First-principles data

Within r2SCAN+U, CuN6O12PbTl2 (Fmmm) is found to have a largest local spin moment inside an integration sphere of 0.56 μB.
BaCo2O8P2 (P21/c) was studied in r2SCAN+U, where its Ba-site V_zz equals 14.4 ×10²¹ V/m², its η of the EFG at Ba equals 0.50, its Ba NQCC (absolute value) equals 82.3 MHz, its highest nuclear quadrupole resonance frequency of barium equals 42.8 MHz, its Co-site V_zz equals -6.12 ×10²¹ V/m² and its η of the EFG at Co equals 0.12.
Ba2Bi3Ca4F2 (I4/mmm) was studied in r2SCAN+rVV10, where its saturation magnetic polarisation J_s equals 0.034 T and its spin polarization P at the Fermi energy equals 81 %.
Within r2SCAN+rVV10, Br4IIn (C2/c) is found to have a m_h* (DOS) of 6.5 m_0, a N_V (300 K) of 4.1e+20 cm^-3 and an energy spacing of the two uppermost valence bands of 0.00 eV.
Within r²SCAN, Ca7Mg3 (C2/m) is found to have a L* of 88, a colour parameter a* of -2, a colour coordinate b* of 10 and a metric chroma C*_ab of 10.
B2GaRh5Zn2 (P4/mbm) was studied in r²SCAN, where its N(E_F) equals 0.24 per eV per atom.
BaMg2O3 (Immm) was studied in r²SCAN, where its m*_h,b equals 0.63 m_0, its m_h* (∥ a) equals 1.6 m_0 and its hole eff. mass (c direction) equals 2.7 m_0.
Cl5MnNa2 (Cmcm) was studied in HSE, where its theoretical smallest valence-to-conduction band separation at the same k-point equals 2.39 eV.